Compound & Space group & Method & ρ [g/cm³] & Mean NN distance [Å] & a-axis length [Å] & Unit-cell edge length b [Å] & Unit-cell parameter c [Å] & Interaxial angle β in the conventional cell [degrees] \\
\hline
monoclinic Cu10 Pt1 Rh1 & C2/m & DFT (r2SCAN) & 10.74 & 2.521 & 7.412 & 7.318 & 5.640 & 109.3 \\